ωB97M-V/SMD//B3LYP-D4 with no outer waters run on water-solvated [Cu(S₂O₃)(H₂O)₃] complex, square pyramidal, doublet, ligand bound by 1 S and 1 sulfuryl O; ligand, in any protonation state: thiosulfate finished: highest occupied MO energy = -9.052 eV, LUMO energy level (E_LUMO, potentially a diffuse state) = -1.122 eV, ΔG_solv (implicit solvent) = -231.1 kJ mol⁻¹, μ = 21.37 D
ωB97M-V/SMD//B3LYP-D4 with no outer waters run on aqueous [WO2(C6H5O7)(OH)]²⁻, distorted octahedral, singlet, ligand bound by 1 alcohol O and 2 carboxyl O, protonated at carboxyl O; ligand, in any protonation state: citrate finished: highest occupied MO energy = -9.852 eV, LUMO energy level (E_LUMO, potentially a diffuse state) = 0.920 eV, ΔG_solv (implicit solvent) = -711.8 kJ mol⁻¹, molecular dipole moment referenced to the center of mass = 3.28 D
ωB97M-V/SMD//B3LYP-D4 with no outer waters run on [Cu(C₃H₄N₂)₂(H₂O)₄]²⁺ dissolved in water, octahedral, doublet, ligand bound by 2 ring N, protonated at ring N ×2; ligand, in any protonation state: pyrazole finished: highest occupied MO energy = -9.930 eV, LUMO energy level (E_LUMO, potentially a diffuse state) = -0.798 eV, ΔG_solv (implicit solvent) = -774.0 kJ mol⁻¹, molecular dipole moment referenced to the center of mass = 12.52 D
ωB97M-V/SMD//B3LYP-D4 with no outer waters run on C₇H₆O₂ molecule in water, singlet, protonated at carboxyl O; ligand, in any protonation state: benzoate finished: highest occupied MO energy = -9.615 eV, LUMO energy level (E_LUMO, potentially a diffuse state) = 0.412 eV, ΔG_solv (implicit solvent) = -26.5 kJ mol⁻¹, μ = 3.24 D
ωB97M-V/SMD//B3LYP-D4 with no outer waters run on aqueous [TiF(OH)₄]⁻ ion, TBP geometry, singlet finished: highest occupied MO energy = -10.589 eV, LUMO energy level (E_LUMO, potentially a diffuse state) = 0.775 eV, ΔG_solv (implicit solvent) = -288.0 kJ mol⁻¹, molecular dipole moment referenced to the center of mass = 4.15 D
ωB97M-V/SMD//B3LYP-D4 with no outer waters run on aqueous [Ge(C4H4O6)(OH)3(H2O)]⁻, distorted octahedral, singlet, ligand bound by 1 alcohol O and 1 carboxyl O, protonated at alcohol O and carboxyl O; ligand, in any protonation state: L-tartrate finished: highest occupied MO energy = -9.873 eV, LUMO energy level (E_LUMO, potentially a diffuse state) = 0.661 eV, ΔG_solv (implicit solvent) = -288.9 kJ mol⁻¹, molecular dipole moment referenced to the center of mass = 5.17 D
ωB97M-V/SMD//B3LYP-D4 with no outer waters run on aqueous [FeCl₂(OH)(H₂O)]⁻ ion, distorted tetrahedral, quintet finished: highest occupied MO energy = -8.073 eV, LUMO energy level (E_LUMO, potentially a diffuse state) = 0.672 eV, ΔG_solv (implicit solvent) = -280.6 kJ mol⁻¹, molecular dipole moment referenced to the center of mass = 8.83 D
ωB97M-V/SMD//B3LYP-D4 with no outer waters run on [Hg(H₂O)₆]²⁺ dissolved in water, six-coordinate octahedral, total spin 0 finished: highest occupied MO energy = -11.367 eV, LUMO energy level (E_LUMO, potentially a diffuse state) = -0.404 eV, ΔG_solv (implicit solvent) = -915.9 kJ mol⁻¹, molecular dipole moment referenced to the center of mass = 6.81 D
ωB97M-V/SMD//B3LYP-D4 with no outer waters run on water-solvated [BiCl₂(OH)(H₂O)₂] complex, distorted square-based pyramid, 2S+1 = 1 finished: highest occupied MO energy = -9.778 eV, LUMO energy level (E_LUMO, potentially a diffuse state) = 0.563 eV, ΔG_solv (implicit solvent) = -184.6 kJ mol⁻¹, μ = 17.70 D
ωB97M-V/SMD//B3LYP-D4 with no outer waters run on [Ru(CH₂N₄)(OH)(H₂O)₄]²⁺ dissolved in water, octahedral, doublet, ligand bound by 1 ring N, protonated at ring N; ligand, in any protonation state: tetrazolate finished: highest occupied MO energy = -9.719 eV, LUMO energy level (E_LUMO, potentially a diffuse state) = -0.939 eV, ΔG_solv (implicit solvent) = -858.4 kJ mol⁻¹, molecular dipole moment referenced to the center of mass = 4.71 D
ωB97M-V/SMD//B3LYP-D4 with no outer waters run on [ZnCl(H₂O)₅]⁺ in aqueous solution, six-coordinate octahedral, total spin 0 finished: highest occupied MO energy = -10.096 eV, LUMO energy level (E_LUMO, potentially a diffuse state) = 0.462 eV, ΔG_solv (implicit solvent) = -347.7 kJ mol⁻¹, molecular dipole moment referenced to the center of mass = 10.51 D
ωB97M-V/SMD//B3LYP-D4 with no outer waters run on aqueous [B(C2H4NO2)(OH)3]⁻, tetrahedral, singlet, ligand bound by 1 amine N; ligand, in any protonation state: glycinate finished: highest occupied MO energy = -9.830 eV, LUMO energy level (E_LUMO, potentially a diffuse state) = 0.810 eV, ΔG_solv (implicit solvent) = -335.4 kJ mol⁻¹, molecular dipole moment referenced to the center of mass = 11.83 D